DFT results

DFT (r2SCAN) gives Si$_3$Ge (space group P-4m2) in which In replaces 1.56% of the Ge atoms (1.9×10²⁰ cm⁻³) (neutral dopants arranged periodically in an ordered alloy, cell fixed to the undoped r2SCAN cell) (remark: not checked against measurements) an average relative change in lattice parameter for an unconstrained cell of 0.061 %, an eigenstrain along the c axis of 0.080 %, a lattice strain ε$_{⊥c}$ for an unconstrained cell of 0.052 %, a fractional lattice constant change divided by dopant number density of 3.25 Å^3 and a calculated ΔE$_g$ from dopant-induced strain only of 0.003 eV.
DFT (r2SCAN) predicts that InGaZnO4 (R3m) with Ce on 11.1% of the Ga sites (1.4×10²¹ cm⁻³) (crystal with Ga and Zn in separate layers, periodic array of neutral dopants, at the undoped r2SCAN lattice) (remark: not checked against measurements) has an average relative change in lattice parameter for an unconstrained cell of 0.836 %, an eigenstrain along the c axis of 0.742 %, a lattice strain ε$_{⊥c}$ for an unconstrained cell of 0.884 %, a fractional lattice constant change divided by dopant number density of 6.14 Å^3 and a calculated ΔE$_g$ from dopant-induced strain only of -0.094 eV.
DFT (r2SCAN) gives SiGe (space group F-43m) doped with Ga to 1.5×10²¹ cm⁻³ (6.25% substitution of Ge) (neutral dopants arranged periodically in an ordered alloy, cell fixed to the undoped r2SCAN cell) (remark: not checked against measurements) an average relative change in lattice parameter for an unconstrained cell of 0.021 %, a fractional lattice constant change divided by dopant number density of 0.15 Å^3 and a calculated ΔE$_g$ from dopant-induced strain only of 0.001 eV.
DFT (r2SCAN) gives SiGe (space group F-43m) doped with Sn to 1.5×10²¹ cm⁻³ (6.25% substitution of Ge) (neutral dopants arranged periodically in an ordered alloy, cell fixed to the undoped r2SCAN cell) (remark: not checked against measurements) an average relative change in lattice parameter for an unconstrained cell of 0.518 %, a fractional lattice constant change divided by dopant number density of 3.54 Å^3 and a calculated ΔE$_g$ from dopant-induced strain only of 0.024 eV.
r2SCAN+rVV10 predicts that 2H-stacked WSe$_2$ (P63/mmc) in which phosphorus substitutes for 1.56% of the selenium atoms (impurity density 5.0×10²⁰ cm⁻³) (layered bulk crystal, periodically repeated neutral dopants, lattice parameters fixed at the undoped r2SCAN+rVV10 values) (remark: not checked against measurements; rough, as the carriers share unlike valleys) has an average relative change in lattice parameter for an unconstrained cell of -0.143 %, an eigenstrain along the c axis of -0.589 %, a lattice strain ε$_{⊥c}$ for an unconstrained cell of 0.080 %, a fractional lattice constant change divided by dopant number density of -2.83 Å^3 and a calculated ΔE$_g$ from dopant-induced strain only of -0.029 eV.
DFT (r2SCAN) predicts that InAs (F-43m) with B replacing 3.12% of the In atoms (5.6×10²⁰ cm⁻³) (periodic doping with neutral atoms, cell held at the pristine r2SCAN+rVV10 size and shape) (remark: not checked against measurements) has an average relative change in lattice parameter for an unconstrained cell of -0.660 %, a fractional lattice constant change divided by dopant number density of -11.88 Å^3 and a calculated ΔE$_g$ from dopant-induced strain only of 0.109 eV.
DFT (r2SCAN) gives InGaZnO$_4$ (R3m) doped with zirconium to 7.7×10²⁰ atoms/cm³ (6.25% of the zinc sites) (Ga and Zn ordered into distinct layers, neutral dopants in a periodic supercell, r2SCAN lattice constants of the pristine crystal) (remark: not checked against measurements) an average relative change in lattice parameter for an unconstrained cell of 0.407 %, an eigenstrain along the c axis of 0.639 %, a lattice strain ε$_{⊥c}$ for an unconstrained cell of 0.291 %, a fractional lattice constant change divided by dopant number density of 5.31 Å^3 and a calculated ΔE$_g$ from dopant-induced strain only of -0.053 eV.
DFT (r2SCAN) gives 1.85 at.% B-substituted Ge (Fd-3m, impurity density 8.1×10²⁰ cm⁻³) (neutral dopants on a regular lattice, r2SCAN cell of the dopant-free crystal) an average relative change in lattice parameter for an unconstrained cell of -0.576 % and a fractional lattice constant change divided by dopant number density of -7.12 Å^3.
DFT (r2SCAN) predicts that heavily tellurium-doped 3C-SiC (F-43m) with 1.56% carbon-site substitution (7.6×10²⁰ cm⁻³) (neutral dopants on a regular lattice, r2SCAN cell of the dopant-free crystal) (remark: not checked against measurements) has an average relative change in lattice parameter for an unconstrained cell of 0.513 %, a fractional lattice constant change divided by dopant number density of 6.79 Å^3 and a calculated ΔE$_g$ from dopant-induced strain only of 0.010 eV.
DFT (r2SCAN) gives Zr-substituted ZnO (P63mc, Zn-site dopant fraction 6.25%, dopant concentration 2.6×10²¹ cm⁻³) (neutral dopants on a regular lattice, r2SCAN cell of the dopant-free crystal) (remark: not checked against measurements) an average relative change in lattice parameter for an unconstrained cell of 1.265 %, an eigenstrain along the c axis of 0.426 %, a lattice strain ε$_{⊥c}$ for an unconstrained cell of 1.684 %, a fractional lattice constant change divided by dopant number density of 4.78 Å^3 and a calculated ΔE$_g$ from dopant-induced strain only of -0.041 eV.
DFT (r2SCAN) gives GaAs (F-43m) with Ge replacing 3.12% of the As atoms (6.9×10²⁰ cm⁻³) (neutral dopants on a regular lattice, r2SCAN cell of the dopant-free crystal) an average relative change in lattice parameter for an unconstrained cell of 0.023 % and a fractional lattice constant change divided by dopant number density of 0.34 Å^3.
DFT (r2SCAN) gives hexagonal GaN (P63mc) in which S substitutes for 2.08% of the N (dopant concentration 9.2×10²⁰ cm⁻³) (neutral dopants on a regular lattice, r2SCAN cell of the dopant-free crystal) (remark: not checked against measurements) an average relative change in lattice parameter for an unconstrained cell of 0.537 %, an eigenstrain along the c axis of 0.637 %, a lattice strain ε$_{⊥c}$ for an unconstrained cell of 0.487 %, a fractional lattice constant change divided by dopant number density of 5.87 Å^3 and a calculated ΔE$_g$ from dopant-induced strain only of -0.113 eV.
DFT (r2SCAN) gives Si$_3$Ge (space group P-4m2) in which Al replaces 1.56% of the Ge atoms (1.9×10²⁰ cm⁻³) (neutral dopants arranged periodically in an ordered alloy, cell fixed to the undoped r2SCAN cell) (remark: not checked against measurements) an average relative change in lattice parameter for an unconstrained cell of 0.020 %, an eigenstrain along the c axis of 0.037 %, a lattice strain ε$_{⊥c}$ for an unconstrained cell of 0.011 %, a fractional lattice constant change divided by dopant number density of 1.05 Å^3 and a calculated ΔE$_g$ from dopant-induced strain only of 0.000 eV.
DFT (r2SCAN) predicts that heavily boron-doped 3C-SiC (F-43m) with 1.56% carbon-site substitution (7.6×10²⁰ cm⁻³) (neutral dopants on a regular lattice, r2SCAN cell of the dopant-free crystal) (remark: not checked against measurements) has an average relative change in lattice parameter for an unconstrained cell of 0.123 %, a fractional lattice constant change divided by dopant number density of 1.63 Å^3 and a calculated ΔE$_g$ from dopant-induced strain only of 0.002 eV.
DFT (r2SCAN) predicts that crystalline InGaZnO$_4$ (R3m) at a substitutional La doping level of 3.1×10²¹/cm³ (Zn-site fraction 25%) (Ga and Zn ordered into distinct layers, neutral dopants in a periodic supercell, r2SCAN lattice constants of the pristine crystal) (remark: not checked against measurements) has an average relative change in lattice parameter for an unconstrained cell of 2.050 %, an eigenstrain along the c axis of 3.867 %, a lattice strain ε$_{⊥c}$ for an unconstrained cell of 1.142 %, a fractional lattice constant change divided by dopant number density of 6.69 Å^3 and a calculated ΔE$_g$ from dopant-induced strain only of -0.283 eV.
DFT (r2SCAN) predicts that SiGe (space group F-43m) doped with C to 1.5×10²¹ cm⁻³ (6.25% substitution of Si) (neutral dopants arranged periodically in an ordered alloy, cell fixed to the undoped r2SCAN cell) (remark: not checked against measurements) has an average relative change in lattice parameter for an unconstrained cell of -1.025 %, a fractional lattice constant change divided by dopant number density of -6.99 Å^3 and a calculated ΔE$_g$ from dopant-induced strain only of -0.047 eV.
DFT (r2SCAN) gives SiGe (space group F-43m) doped with N to 1.5×10²¹ cm⁻³ (6.25% substitution of Si) (neutral dopants arranged periodically in an ordered alloy, cell fixed to the undoped r2SCAN cell) (remark: not checked against measurements) an average relative change in lattice parameter for an unconstrained cell of -0.935 %, a fractional lattice constant change divided by dopant number density of -6.39 Å^3 and a calculated ΔE$_g$ from dopant-induced strain only of -0.043 eV.
DFT (r2SCAN) predicts that 3C-SiC (F-43m) with Al on 3.12% of the Si sites (1.5×10²¹ cm⁻³) (periodic array of neutral dopants, at the undoped r2SCAN lattice) (remark: not checked against measurements) has an average relative change in lattice parameter for an unconstrained cell of 0.177 %, a fractional lattice constant change divided by dopant number density of 1.17 Å^3 and a calculated ΔE$_g$ from dopant-induced strain only of 0.003 eV.
DFT (r2SCAN) predicts that Hf-substituted ZnO (P63mc, Zn-site dopant fraction 2.78%, dopant concentration 1.2×10²¹ cm⁻³) (neutral dopants on a regular lattice, r2SCAN cell of the dopant-free crystal) (remark: not checked against measurements) has an average relative change in lattice parameter for an unconstrained cell of 0.541 %, an eigenstrain along the c axis of 0.413 %, a lattice strain ε$_{⊥c}$ for an unconstrained cell of 0.605 %, a fractional lattice constant change divided by dopant number density of 4.60 Å^3 and a calculated ΔE$_g$ from dopant-induced strain only of -0.022 eV.
DFT (r2SCAN) gives SiGe (F-43m) with Sn replacing 1.56% of the Si atoms (3.7×10²⁰ cm⁻³) (neutral dopants arranged periodically in an ordered alloy, cell fixed to the undoped r2SCAN cell) (remark: not checked against measurements) an average relative change in lattice parameter for an unconstrained cell of 0.152 %, a fractional lattice constant change divided by dopant number density of 4.15 Å^3 and a calculated ΔE$_g$ from dopant-induced strain only of 0.007 eV.
DFT (r2SCAN) gives crystalline InGaZnO$_4$ (R3m) at a substitutional Si doping level of 3.1×10²¹/cm³ (In-site fraction 25%) (Ga and Zn ordered into distinct layers, neutral dopants in a periodic supercell, r2SCAN lattice constants of the pristine crystal) (remark: not checked against measurements) an average relative change in lattice parameter for an unconstrained cell of -1.024 %, an eigenstrain along the c axis of -0.522 %, a lattice strain ε$_{⊥c}$ for an unconstrained cell of -1.274 %, a fractional lattice constant change divided by dopant number density of -3.34 Å^3 and a calculated ΔE$_g$ from dopant-induced strain only of 0.106 eV.
DFT (r2SCAN) gives heavily germanium-doped 3C-SiC (F-43m) with 1.56% carbon-site substitution (7.6×10²⁰ cm⁻³) (neutral dopants on a regular lattice, r2SCAN cell of the dopant-free crystal) (remark: not checked against measurements) an average relative change in lattice parameter for an unconstrained cell of 0.428 %, a fractional lattice constant change divided by dopant number density of 5.66 Å^3 and a calculated ΔE$_g$ from dopant-induced strain only of 0.008 eV.
DFT (r2SCAN) predicts that GaN (P63mc) with Ge on 6.25% of the Ga sites (2.7×10²¹ cm⁻³) (periodic array of neutral dopants, at the undoped r2SCAN lattice) (remark: not checked against measurements) has an average relative change in lattice parameter for an unconstrained cell of 0.366 %, an eigenstrain along the c axis of 0.501 %, a lattice strain ε$_{⊥c}$ for an unconstrained cell of 0.298 %, a fractional lattice constant change divided by dopant number density of 1.33 Å^3 and a calculated ΔE$_g$ from dopant-induced strain only of -0.080 eV.
DFT (r2SCAN) gives 0.463 at.% Te-substituted Ge (Fd-3m, impurity density 2.0×10²⁰ cm⁻³) (neutral dopants on a regular lattice, r2SCAN cell of the dopant-free crystal) an average relative change in lattice parameter for an unconstrained cell of 0.180 % and a fractional lattice constant change divided by dopant number density of 8.87 Å^3.
DFT (r2SCAN) predicts that Mg-substituted ZnO (P63mc, Zn-site dopant fraction 6.25%, dopant concentration 2.6×10²¹ cm⁻³) (neutral dopants on a regular lattice, r2SCAN cell of the dopant-free crystal) (remark: not checked against measurements) has an average relative change in lattice parameter for an unconstrained cell of -0.024 %, an eigenstrain along the c axis of -0.144 %, a lattice strain ε$_{⊥c}$ for an unconstrained cell of 0.035 %, a fractional lattice constant change divided by dopant number density of -0.09 Å^3 and a calculated ΔE$_g$ from dopant-induced strain only of 0.003 eV.
DFT (r2SCAN) predicts that InGaZnO4 (R3m) with Sb on 6.25% of the In sites (7.7×10²⁰ cm⁻³) (crystal with Ga and Zn in separate layers, periodic array of neutral dopants, at the undoped r2SCAN lattice) (remark: not checked against measurements) has an average relative change in lattice parameter for an unconstrained cell of 0.139 %, an eigenstrain along the c axis of 0.010 %, a lattice strain ε$_{⊥c}$ for an unconstrained cell of 0.203 %, a fractional lattice constant change divided by dopant number density of 1.81 Å^3 and a calculated ΔE$_g$ from dopant-induced strain only of -0.013 eV.
r2SCAN+rVV10 gives N-doped 2H-WSe$_2$ (P63/mmc, 6.25% of Se sites substituted, 2.0×10²¹ cm⁻³) (layered bulk crystal, periodically repeated neutral dopants, lattice parameters fixed at the undoped r2SCAN+rVV10 values) (remark: not checked against measurements) an average relative change in lattice parameter for an unconstrained cell of -0.441 %, an eigenstrain along the c axis of -0.026 %, a lattice strain ε$_{⊥c}$ for an unconstrained cell of -0.648 %, a fractional lattice constant change divided by dopant number density of -2.19 Å^3 and a calculated ΔE$_g$ from dopant-induced strain only of 0.005 eV.
DFT (r2SCAN) predicts that InAs (F-43m) with Mg replacing 1.56% of the In atoms (2.8×10²⁰ cm⁻³) (periodic doping with neutral atoms, cell held at the pristine r2SCAN+rVV10 size and shape) (remark: not checked against measurements) has an average relative change in lattice parameter for an unconstrained cell of -0.048 %, a fractional lattice constant change divided by dopant number density of -1.73 Å^3 and a calculated ΔE$_g$ from dopant-induced strain only of 0.008 eV.
DFT (r2SCAN) predicts that GaAs (F-43m) with Sn replacing 3.7% of the Ga atoms (8.1×10²⁰ cm⁻³) (neutral dopants on a regular lattice, r2SCAN cell of the dopant-free crystal) (remark: rough, as the carriers share unlike valleys) has an average relative change in lattice parameter for an unconstrained cell of 0.533 % and a fractional lattice constant change divided by dopant number density of 6.55 Å^3.
DFT (r2SCAN) predicts that SiGe (F-43m) with Al replacing 3.7% of the Ge atoms (8.7×10²⁰ cm⁻³) (neutral dopants arranged periodically in an ordered alloy, cell fixed to the undoped r2SCAN cell) (remark: not checked against measurements) has an average relative change in lattice parameter for an unconstrained cell of 0.104 %, a fractional lattice constant change divided by dopant number density of 1.20 Å^3 and a calculated ΔE$_g$ from dopant-induced strain only of 0.005 eV.
DFT (r2SCAN) predicts that 3C-SiC (F-43m) with Sn on 1.56% of the C sites (7.6×10²⁰ cm⁻³) (periodic array of neutral dopants, at the undoped r2SCAN lattice) (remark: not checked against measurements) has an average relative change in lattice parameter for an unconstrained cell of 0.606 %, a fractional lattice constant change divided by dopant number density of 8.02 Å^3 and a calculated ΔE$_g$ from dopant-induced strain only of 0.012 eV.
DFT (r2SCAN) gives 0.463 at.% Te-substituted Si (Fd-3m, impurity density 2.3×10²⁰ cm⁻³) (neutral dopants on a regular lattice, r2SCAN cell of the dopant-free crystal) an average relative change in lattice parameter for an unconstrained cell of 0.078 % and a fractional lattice constant change divided by dopant number density of 3.39 Å^3.